{"compound": "rocksalt silver monochloride", "space_group": "Fm-3m", "system": "+3% [001]/[110] shear strain", "method": "GGA-PBE", "remark": "doubtful", "hole mass (harmonic mean over directions) [m_e]": 0.732}
{"compound": "MgPbSe2", "space_group": "R3m", "method": "GGA-PBEsol", "remark": "doubtful", "hole mass (harmonic mean over directions) [m_e]": 0.604}
{"compound": "tetragonal bismuth(III) oxybromide", "space_group": "P4/nmm", "system": "+0.75% axial strain in the [100] direction", "method": "r2SCAN+D3(BJ)", "remark": "doubtful", "hole mass (harmonic mean over directions) [m_e]": 1.021}
{"compound": "Bi2GeS7Sb2", "space_group": "P3m1", "method": "DFT-LDA", "hole mass (harmonic mean over directions) [m_e]": 0.384}
{"compound": "ordered Ta0.25Nb0.75N", "space_group": "C2", "system": "+1.5% [100]/[001] shear strain", "method": "GGA-PBE", "remark": "doubtful: the k-points may have missed a band edge, or a crossing of bands", "hole mass (harmonic mean over directions) [m_e]": 0.809}
{"compound": "BP", "space_group": "P-6m2", "system": "-2% biaxial strain in the (0001) plane", "method": "r²SCAN", "remark": "doubtful: the k-points may have missed a band edge, or a crossing of bands", "hole mass (harmonic mean over directions) [m_e]": 0.316}
{"compound": "molybdenum sulfoselenide", "space_group": "P-3m1", "system": "biaxially strained by +1.6% in the (0001) plane", "method": "DFT-LDA", "remark": "doubtful: the gap is so narrow that the bands may be inverted", "hole mass (harmonic mean over directions) [m_e]": 0.806}
{"compound": "GeN4Si2", "space_group": "P2_1/m", "system": "biaxially strained by -0.8% in the (001) plane", "method": "PBE+D3", "hole mass (harmonic mean over directions) [m_e]": 1.162}
{"compound": "B3GaN3P", "space_group": "P3m1", "system": "with the lattice vectors of AlB3N3P", "method": "PBE+D3(BJ)", "hole mass (harmonic mean over directions) [m_e]": 0.567}
{"compound": "monoclinic lithium metaborate", "method": "r²SCAN", "remark": "doubtful", "hole mass (harmonic mean over directions) [m_e]": 2.144}
{"compound": "ordered Ge2.5Sn0.5N4", "space_group": "Pm", "method": "r²SCAN", "remark": "doubtful", "hole mass (harmonic mean over directions) [m_e]": 5.721}
{"compound": "zinc tin trioxide", "space_group": "R32", "method": "PBE+D3", "hole mass (harmonic mean over directions) [m_e]": 1.768}
{"compound": "HfZr3O8", "space_group": "Amm2", "system": "+0.5% biaxial strain in the (010) plane", "method": "GGA-PBEsol", "remark": "doubtful", "hole mass (harmonic mean over directions) [m_e]": 1.203}
{"compound": "ruthenium tetraoxide", "space_group": "C2/c", "system": "biaxially strained by +1.5% in the (100) plane", "method": "r²SCAN", "remark": "doubtful", "hole mass (harmonic mean over directions) [m_e]": 4.277}
{"compound": "Sc3AlIn2N6", "space_group": "P31m", "system": "on the lattice of Ga3AlIn2N6", "method": "GGA-PBEsol", "remark": "doubtful", "hole mass (harmonic mean over directions) [m_e]": 1.613}
{"compound": "cubic hafnium(IV) oxide", "space_group": "Fm-3m", "method": "WC", "hole mass (harmonic mean over directions) [m_e]": 0.720}
{"compound": "AlGa2LuO6", "space_group": "R3", "method": "r²SCAN", "hole mass (harmonic mean over directions) [m_e]": 2.740, "shear modulus (Hill average) [GPa]": 91.19, "Young's modulus (Hill average) [GPa]": 237.4, "elastic constant C11 [GPa]": 372.0, "elastic constant C12 [GPa]": 176.3}
{"compound": "O8PbSi2Sn", "space_group": "Pm", "system": "with the lattice vectors of SnGeSi2O8", "method": "GGA-PBEsol", "hole mass (harmonic mean over directions) [m_e]": 2.181}
{"compound": "ZrCl4", "space_group": "P2/c", "method": "PBE+D3(BJ)", "remark": "doubtful", "hole mass (harmonic mean over directions) [m_e]": 1.852}
{"compound": "ordered Al0.75In0.25N", "space_group": "Pm-3m", "system": "-2% axial strain in the [110] direction", "method": "SCAN", "remark": "doubtful", "hole mass (harmonic mean over directions) [m_e]": 0.413}
{"compound": "ordered Mg0.5Cd0.5Ga2O4", "space_group": "F-43m", "system": "under uniaxial strain of +2% in the [110] direction, other dimensions fixed", "method": "AM05", "remark": "doubtful", "hole mass (harmonic mean over directions) [m_e]": 2.748}
{"compound": "AuKS", "space_group": "Cmcm", "method": "LDA (VWN)", "hole mass (harmonic mean over directions) [m_e]": 0.806}
{"compound": "SnSiO4", "space_group": "C2", "method": "GGA-PBE", "remark": "doubtful", "hole mass (harmonic mean over directions) [m_e]": 5.990}
{"compound": "ordered ZnGeAs0.5P1.5", "space_group": "C2", "system": "at 4.5 GPa", "method": "SCAN", "hole mass (harmonic mean over directions) [m_e]": 0.215}
{"compound": "ordered W0.75Mo0.25Te2", "space_group": "Pmm2", "method": "rev-vdW-DF2", "remark": "doubtful", "hole mass (harmonic mean over directions) [m_e]": 0.523}
{"compound": "ordered LiTa0.5Nb0.5O3", "space_group": "R3", "method": "RPBE", "hole mass (harmonic mean over directions) [m_e]": 2.012}
{"compound": "Na3AlP2", "space_group": "C2/c", "system": "-4.5% biaxial strain in the (001) plane, other dimensions held", "method": "GLLB-SC", "remark": "doubtful", "hole mass (harmonic mean over directions) [m_e]": 1.627}
{"compound": "zincblende germanium carbide", "method": "GLLB-SC", "hole mass (harmonic mean over directions) [m_e]": 0.342}
{"compound": "PbCl2-type tin dichloride", "system": "biaxially strained by +1.5% in the (100) plane", "method": "GLLB-SC", "hole mass (harmonic mean over directions) [m_e]": 1.202}
{"compound": "GeP2Pb", "space_group": "P3m1", "method": "r2SCAN+D3(BJ)", "remark": "doubtful", "hole mass (harmonic mean over directions) [m_e]": 0.425}
{"compound": "Zn2Sn3O8", "space_group": "P63mc", "system": "-2% biaxial strain in the (0001) plane", "method": "GGA-PBEsol", "remark": "doubtful", "hole mass (harmonic mean over directions) [m_e]": 2.696}
{"compound": "HfSi2O6", "space_group": "C222", "method": "GGA-PBE", "remark": "doubtful", "hole mass (harmonic mean over directions) [m_e]": 2.314}